Calculations on trigonal GaFe8Nb3 (#156) with r2SCAN+SOC yield a magnetocrystalline anisotropy constant of -0.013 MJ/m³ and a magnetocrystalline anisotropy energy of -0.0017 meV per magnetic atom.
With r2SCAN+SOC, we obtain for orthorhombic AlCo6Sc5 (#65) a magnetocrystalline anisotropy constant of 0.028 MJ/m³ and a magnetocrystalline anisotropy energy of 0.0051 meV per magnetic atom.
With r2SCAN+SOC, we obtain for tetragonal PtCo2 (#141) a magnetocrystalline anisotropy constant of -6.50 MJ/m³ and a magnetocrystalline anisotropy energy of -0.76 meV per magnetic atom.
With r2SCAN+SOC, we obtain for orthorhombic Ni2CoTi (#38) a magnetocrystalline anisotropy constant of 0.12 MJ/m³, a magnetocrystalline anisotropy energy of 0.033 meV per magnetic atom, a magnetic anisotropy field H_K of 1.3 T, a magnetic hardness parameter of 1.63 and an upper limit of the energy product of 11 kJ/m³.
Calculations on trigonal Ni2CoTi3 (#164) with r2SCAN+SOC yield a magnetocrystalline anisotropy constant of -0.0075 MJ/m³ and a magnetocrystalline anisotropy energy of -0.0015 meV per magnetic atom.
With r2SCAN+SOC, we obtain for ScCo3B (Pm-3m) a magnetocrystalline anisotropy constant of -0.36 MJ/m³ and a magnetocrystalline anisotropy energy of -0.043 meV per magnetic atom.
Calculations on monoclinic CrTl4Se4 (#12) with r2SCAN+SOC yield a magnetocrystalline anisotropy constant of 0.16 MJ/m³.
Calculations on hexagonal MnZr6Te2 (#189) with r2SCAN+SOC yield a magnetocrystalline anisotropy constant of -0.24 MJ/m³ and a magnetocrystalline anisotropy energy of -0.29 meV per magnetic atom.
Calculations on tetragonal NiCoSc2 (#123) with r2SCAN+SOC yield a magnetocrystalline anisotropy constant of -0.0095 MJ/m³ and a magnetocrystalline anisotropy energy of -0.0037 meV per magnetic atom.
With r2SCAN+SOC, we obtain for orthorhombic IrRh2Cr (#38) a magnetocrystalline anisotropy constant of 1.58 MJ/m³ and a magnetocrystalline anisotropy energy of 0.53 meV per magnetic atom.
With r2SCAN+SOC, we obtain for orthorhombic Al4Rh3Mn (#47) a magnetocrystalline anisotropy constant of 0.34 MJ/m³ and a magnetocrystalline anisotropy energy of 0.23 meV per magnetic atom.
Calculations on orthorhombic FeYSi3 (#65) with r2SCAN+SOC yield a magnetocrystalline anisotropy constant of 0.032 MJ/m³ and a magnetocrystalline anisotropy energy of 0.017 meV per magnetic atom.
Calculations on orthorhombic MnTaSi (#62) with r2SCAN+SOC yield a magnetocrystalline anisotropy constant of 0.24 MJ/m³, a magnetocrystalline anisotropy energy of 0.063 meV per magnetic atom, a magnetic anisotropy field H_K of 1.1 T, a magnetic hardness parameter of 0.95 and an upper limit of the energy product of 67 kJ/m³.
Calculations on orthorhombic FeHfAs (#62) with r2SCAN+SOC yield a magnetocrystalline anisotropy constant of 2.76 MJ/m³ and a magnetocrystalline anisotropy energy of 0.80 meV per magnetic atom.
With r2SCAN+SOC, we obtain for tetragonal AgPt2Ni (#123) a magnetocrystalline anisotropy constant of -6.45 MJ/m³ and a magnetocrystalline anisotropy energy of -2.4 meV per magnetic atom.
With r2SCAN+SOC, we obtain for La2Co4InGe3 (P-4m2) a magnetocrystalline anisotropy constant of 0.026 MJ/m³ and a magnetocrystalline anisotropy energy of 0.0073 meV per magnetic atom.
Calculations on CaCo2Zn (R3m) with r2SCAN+SOC yield a magnetocrystalline anisotropy constant of -0.54 MJ/m³ and a magnetocrystalline anisotropy energy of -0.12 meV per magnetic atom.
Calculations on ZrTiCo2 (P4/mmm) with r2SCAN+SOC yield a magnetocrystalline anisotropy constant of -0.15 MJ/m³ and a magnetocrystalline anisotropy energy of -0.029 meV per magnetic atom.
With r2SCAN+SOC, we obtain for Co2Ni5 (C2/c) a magnetocrystalline anisotropy constant of 0.22 MJ/m³, a magnetocrystalline anisotropy energy of 0.014 meV per magnetic atom, a magnetic anisotropy field H_K of 0.47 T, a magnetic hardness parameter of 0.45 and an upper limit of the energy product of 260 kJ/m³.
With r2SCAN+SOC, we obtain for YCr2Fe10 (Immm) a magnetocrystalline anisotropy constant of 0.32 MJ/m³, a magnetocrystalline anisotropy energy of 0.029 meV per magnetic atom, a magnetic anisotropy field H_K of 0.51 T, a magnetic hardness parameter of 0.40 and an upper limit of the energy product of 439 kJ/m³.
Calculations on monoclinic TaCoTe2 (#14) with r2SCAN+SOC yield a magnetocrystalline anisotropy constant of 0.70 MJ/m³ and a magnetocrystalline anisotropy energy of 0.40 meV per magnetic atom.
With r2SCAN+SOC, we obtain for CrRh5Pd2 (I4/mmm) a magnetocrystalline anisotropy constant of -0.19 MJ/m³ and a magnetocrystalline anisotropy energy of -0.13 meV per magnetic atom.
Calculations on orthorhombic IrRhCoFe (#47) with r2SCAN+SOC yield a magnetocrystalline anisotropy constant of 2.68 MJ/m³ and a magnetocrystalline anisotropy energy of 0.43 meV per magnetic atom.
Calculations on orthorhombic Mn4V3Nb (#47) with r2SCAN+SOC yield a magnetocrystalline anisotropy constant of 0.088 MJ/m³ and a magnetocrystalline anisotropy energy of 0.0087 meV per magnetic atom.
With r2SCAN+SOC, we obtain for tetragonal In3FeSc4 (#123) a magnetocrystalline anisotropy constant of -0.040 MJ/m³ and a magnetocrystalline anisotropy energy of -0.042 meV per magnetic atom.
Calculations on Co2PdPt2 (C2/m) with r2SCAN+SOC yield a magnetocrystalline anisotropy constant of 0.31 MJ/m³ and a magnetocrystalline anisotropy energy of 0.066 meV per magnetic atom.
Calculations on monoclinic Ir3RhNi2 (#15) with r2SCAN+SOC yield a magnetocrystalline anisotropy constant of 0.20 MJ/m³, a magnetocrystalline anisotropy energy of 0.048 meV per magnetic atom and a μ₀M_spin of 0.12 T.
Calculations on LaCo4Cu (P-6m2) with r2SCAN+SOC yield a magnetocrystalline anisotropy constant of 1.50 MJ/m³, a magnetocrystalline anisotropy energy of 0.20 meV per magnetic atom, a magnetic anisotropy field H_K of 4.8 T, a magnetic hardness parameter of 1.75 and an upper limit of the energy product of 122 kJ/m³.
With r2SCAN+SOC, we obtain for orthorhombic Ga2CoSr (#63) a magnetocrystalline anisotropy constant of 0.15 MJ/m³ and a magnetocrystalline anisotropy energy of 0.075 meV per magnetic atom.
With r2SCAN+SOC, we obtain for cubic GaIrCoMn (#216) a magnetocrystalline anisotropy constant of -0.094 MJ/m³ and a magnetocrystalline anisotropy energy of -0.015 meV per magnetic atom.
Calculations on trigonal MoTlCsCl6 (#149) with r2SCAN+SOC yield a magnetocrystalline anisotropy constant of -0.18 MJ/m³ and a magnetocrystalline anisotropy energy of -0.36 meV per magnetic atom.
Calculations on rhombohedral IrMnS3 (#148) with r2SCAN+SOC yield a magnetocrystalline anisotropy constant of -1.16 MJ/m³ and a magnetocrystalline anisotropy energy of -0.63 meV per magnetic atom.